Simulation summary

r²SCAN shifted to the HSE06 gap run on MgGeTeO6 (space group P-31c) finished: onset of direct absorption at 1 per μm = 4.93 eV, calculated onset above band gap = 0.20 eV, onset of direct absorption at 10 per μm = 5.81 eV, direct absorption at 589 nm = 0.00 per μm, efficiency of an ideal solar cell 0.5 μm thick by direct absorption = 0.0 %
DFT (r2SCAN) run on Rh2IrGa3 (space group P4/mmm) finished: interband ε2 (3 eV) = 12, interband ε2 (5 eV) = 5.4
DFT (r2SCAN) run on Zr2Co2Ir (space group Immm) finished: states at the Fermi level per eV per atom of its element (Zr 4d) = 0.79, states at the Fermi level per eV per atom of its element (Co 3d) = 0.59, states at the Fermi level per eV per atom of its element (Ir 5d) = 0.46
DFT (r2SCAN) run on LaZr2Ag (space group P4mm) finished: interband ε2 (0.5 eV) = 66, interband ε2 (0.75 eV) = 60, interband ε2 (1 eV) = 49, interband ε2 (1.25 eV) = 43, interband ε2 (1.5 eV) = 36, interband ε2 (2 eV) = 23